gaseous [AlBr3]2, name: aluminium tribromide dimer
functional: ωB97M-V without VV10//ωB97X-D3(BJ)
permanent electric dipole moment: 0.53 D

gaseous Ir(iPr-amd)(CO)2, iPr-amd: N,N'-diisopropylacetamidinato
functional: PBE0-D3(BJ)
permanent electric dipole moment: 5.12 D
ε_HOMO: -5.89 eV
calculated E_gap (HOMO-LUMO): 4.55 eV
zero-point vibrational energy: 688.9 kJ mol⁻¹
absolute entropy at 298 K (standard state): 590 J/(mol K)
harmonic IR peak position of the most intense band: 2075 cm⁻¹

an isolated pair of neutral B and Cd atoms, lowest electronic state found, positive if the Cd end is positive
functional: scalar-relativistic r2SCAN
dipole moment at R = 0.9 Å: 0.36 D
dipole moment at R = 1 Å: 0.60 D
dipole moment at R = 1.1 Å: 0.84 D
dipole moment at R = 1.2 Å: 1.09 D
dipole moment at R = 1.3 Å: 1.35 D
dipole moment at R = 1.4 Å: 1.62 D

neutral Ar atom interacting with a neutral Br atom in vacuum, lowest state identified, negative values mean the bromine end is negative
functional: scalar-relativistic r2SCAN
dipole moment at R = 0.5 Å: 0.23 D
dipole moment at R = 0.6 Å: 0.26 D
dipole moment at R = 0.7 Å: -0.49 D
dipole moment at R = 0.8 Å: -0.98 D
dipole moment at R = 0.9 Å: -1.05 D
dipole moment at R = 1 Å: -1.16 D

gaseous Ir(C15H26P)(CO) (C15H26P has SMILES CCP(CC)CC[c-]1c(C)c(C)c(C)c1C), from the crystal with space group P21/c, 4 formula units per primitive cell
functional: rev-vdW-DF2
dipole moment magnitude: 4.77 D
average Ir–C bond length: 2.210 Å
average Ir–P bond length: 2.216 Å

gaseous Hf(OMe)3(OiPr)
functional: PBE0-D3(BJ)
permanent electric dipole moment: 0.22 D
ε_HOMO: -7.45 eV
calculated E_gap (HOMO-LUMO): 7.18 eV
zero-point vibrational energy: 581.5 kJ mol⁻¹
absolute entropy at 298 K (standard state): 598 J/(mol K)
harmonic IR peak position of the most intense band: 1230 cm⁻¹

neutral He atom interacting with a neutral Pd atom in vacuum, lowest state identified, negative values mean the palladium end is negative
functional: scalar-relativistic r2SCAN
dipole moment at R = 0.07 Å: 0.72 D
dipole moment at R = 0.1 Å: 0.86 D
dipole moment at R = 0.125 Å: 0.94 D
dipole moment at R = 0.15 Å: 0.97 D
dipole moment at R = 0.2 Å: 0.98 D
dipole moment at R = 0.25 Å: 1.07 D

gaseous RhH(CO)4
functional: ωB97X-D3(BJ)
magnitude of the dipole moment: 0.74 D

gaseous MoCpMe2, name: (cyclopentadienyl)dimethylmolybdenum
functional: ωB97M-V without VV10//ωB97X-D3(BJ)
remark: a ground state's spin is unsure
permanent electric dipole moment: 3.00 D

neutral Kr atom interacting with a neutral Bi atom in vacuum, lowest state identified, negative values mean the bismuth end is negative
functional: scalar-relativistic r2SCAN
dipole moment at R = 3.75 Å: -0.29 D

gaseous SiHBr2I, name: dibromoiodosilane
functional: ωB97M-V without VV10//ωB97X-D3(BJ)
permanent electric dipole moment: 0.60 D

neutral As atom interacting with a neutral Sn atom in vacuum, lowest state identified, negative values mean the tin end is negative
functional: scalar-relativistic r2SCAN
dipole moment at R = 1.3 Å: 0.36 D
dipole moment at R = 1.4 Å: 0.54 D
dipole moment at R = 1.5 Å: 0.74 D
dipole moment at R = 1.6 Å: 0.93 D
dipole moment at R = 1.8 Å: 1.30 D
dipole moment at R = 2 Å: 1.63 D

gaseous [SiMe2]2
functional: PBE0-D3(BJ)
permanent electric dipole moment: 0.00 D
ε_HOMO: -4.82 eV
calculated E_gap (HOMO-LUMO): 4.21 eV
zero-point vibrational energy: 389.3 kJ mol⁻¹
absolute entropy at 298 K (standard state): 418 J/(mol K)
harmonic IR peak position of the most intense band: 856 cm⁻¹

gaseous Ti(NMe2)4(NH3)
functional: PBE0-D3(BJ)
permanent electric dipole moment: 0.87 D
ε_HOMO: -5.74 eV
calculated E_gap (HOMO-LUMO): 5.34 eV
zero-point vibrational energy: 952.1 kJ mol⁻¹
absolute entropy at 298 K (standard state): 683 J/(mol K)
harmonic IR peak position of the most intense band: 2963 cm⁻¹

neutral H atom interacting with a neutral Ta atom in vacuum, lowest state identified, negative values mean the tantalum end is negative
functional: scalar-relativistic r2SCAN
dipole moment at R = 0.7 Å: 0.51 D
dipole moment at R = 0.8 Å: 0.67 D
dipole moment at R = 0.9 Å: 0.78 D
dipole moment at R = 1 Å: 0.91 D
dipole moment at R = 1.1 Å: 1.00 D
dipole moment at R = 1.2 Å: 1.07 D

neutral S atom interacting with a neutral Y atom in vacuum, lowest state identified, negative values mean the yttrium end is negative
functional: scalar-relativistic r2SCAN
dipole moment at R = 1.1 Å: 1.38 D
dipole moment at R = 1.2 Å: 1.51 D
dipole moment at R = 1.3 Å: -1.63 D
dipole moment at R = 1.4 Å: -0.14 D
dipole moment at R = 1.5 Å: 0.75 D
dipole moment at R = 1.6 Å: 1.68 D

gaseous La(C5Me5)3
functional: PBE0-D3(BJ)
permanent electric dipole moment: 0.08 D
ε_HOMO: -4.98 eV
calculated E_gap (HOMO-LUMO): 3.98 eV
zero-point vibrational energy: 1750.0 kJ mol⁻¹
absolute entropy at 298 K (standard state): 931 J/(mol K)
harmonic IR peak position of the most intense band: 3035 cm⁻¹

neutral Cl atom interacting with a neutral Re atom in vacuum, lowest state identified, negative values mean the rhenium end is negative
functional: scalar-relativistic r2SCAN
dipole moment at R = 0.3 Å: -2.93 D
dipole moment at R = 0.35 Å: -2.66 D
dipole moment at R = 0.4 Å: -3.24 D
dipole moment at R = 0.45 Å: -2.94 D
dipole moment at R = 0.5 Å: -2.76 D
dipole moment at R = 0.6 Å: -2.15 D

gaseous SiEtF3, name: ethyltrifluorosilane
functional: ωB97M-V without VV10//ωB97X-D3(BJ)
permanent electric dipole moment: 2.55 D

neutral H atom interacting with a neutral Cl atom in vacuum, lowest state identified, negative values mean the chlorine end is negative
functional: scalar-relativistic r2SCAN
dipole moment at R = 0.6 Å: -0.57 D
dipole moment at R = 0.7 Å: -0.63 D
dipole moment at R = 0.8 Å: -0.69 D
dipole moment at R = 0.9 Å: -0.76 D
dipole moment at R = 1 Å: -0.84 D
dipole moment at R = 1.1 Å: -0.93 D

gaseous MoH(CH3O)Cp2
functional: ωB97X-D3(BJ)
magnitude of the dipole moment: 2.55 D

neutral H atom interacting with a neutral Cd atom in vacuum, lowest state identified, negative values mean the cadmium end is negative
functional: scalar-relativistic r2SCAN
dipole moment at R = 0.05 Å: -0.16 D
dipole moment at R = 0.07 Å: -0.16 D
dipole moment at R = 0.1 Å: -0.18 D
dipole moment at R = 0.125 Å: -0.20 D
dipole moment at R = 0.15 Å: -0.22 D
dipole moment at R = 0.2 Å: -0.22 D

gaseous Si2H5(NiPr2), name: (diisopropylamino)disilane
functional: ωB97M-V without VV10//ωB97X-D3(BJ)
permanent electric dipole moment: 1.59 D
isotropic static electronic polarizability: 21.0 Å^3

gaseous [BaCl2]2
functional: PBE0-D3(BJ)
permanent electric dipole moment: 12.82 D
ε_HOMO: -7.16 eV
calculated E_gap (HOMO-LUMO): 5.38 eV
zero-point vibrational energy: 9.9 kJ mol⁻¹
absolute entropy at 298 K (standard state): 455 J/(mol K)
harmonic IR peak position of the most intense band: 216 cm⁻¹

gaseous WOF3I
functional: ωB97X-D3(BJ)
magnitude of the dipole moment: 1.15 D

gaseous Pt(NH2NH)(CH3)(cod), cod: 1,5-cyclooctadiene
functional: ωB97X-D3(BJ)
magnitude of the dipole moment: 2.05 D

neutral Mo atom interacting with a neutral Tl atom in vacuum, lowest state identified, negative values mean the thallium end is negative
functional: scalar-relativistic r2SCAN
dipole moment at R = 2.6 Å: -0.79 D

neutral Mo atom interacting with a neutral Pt atom in vacuum, lowest state identified, negative values mean the platinum end is negative
functional: scalar-relativistic r2SCAN
dipole moment at R = 0.35 Å: -0.48 D
dipole moment at R = 0.4 Å: -6.64 D
dipole moment at R = 0.45 Å: -2.03 D
dipole moment at R = 0.5 Å: -2.23 D
dipole moment at R = 0.6 Å: -4.08 D
dipole moment at R = 0.7 Å: -4.90 D

gaseous FeBr2, name: iron dibromide
functional: ωB97M-V without VV10//ωB97X-D3(BJ)
permanent electric dipole moment: 0.00 D

an isolated pair of neutral Fe and Y atoms, lowest electronic state found, positive if the Y end is positive
functional: scalar-relativistic r2SCAN
dipole moment at R = 0.6 Å: -0.16 D
dipole moment at R = 0.7 Å: 0.22 D
dipole moment at R = 0.8 Å: -0.03 D
dipole moment at R = 0.9 Å: 1.14 D
dipole moment at R = 1 Å: 2.09 D
dipole moment at R = 1.1 Å: 2.71 D

neutral Br atom interacting with a neutral Pt atom in vacuum, lowest state identified, negative values mean the platinum end is negative
functional: scalar-relativistic r2SCAN
dipole moment at R = 0.35 Å: -3.43 D
dipole moment at R = 0.4 Å: -4.18 D
dipole moment at R = 0.45 Å: -2.21 D
dipole moment at R = 0.5 Å: 0.07 D
dipole moment at R = 0.6 Å: 2.49 D
dipole moment at R = 0.7 Å: 2.35 D

neutral P atom interacting with a neutral In atom in vacuum, lowest state identified, negative values mean the indium end is negative
functional: scalar-relativistic r2SCAN
dipole moment at R = 1.2 Å: 1.05 D
dipole moment at R = 1.3 Å: 1.36 D
dipole moment at R = 1.4 Å: 1.72 D
dipole moment at R = 1.5 Å: 2.09 D
dipole moment at R = 1.6 Å: 2.46 D
dipole moment at R = 1.8 Å: 3.10 D